First-principles data

compound	space group	system	method	volume [Å³ per atom]
Au3CuSn4	P2/m	-1.5% uniaxial strain along [001]	DFT (r2SCAN)	21.9
ordered Ge0.75Si0.25	R3m	-	DFT-PBEsol	22.2
Ba2BiTaO6	Pmm2	+3% uniaxial strain along [001]	AM05	17.9
VWMo2Si8	I-4m2	-	DFT-PBE	13.5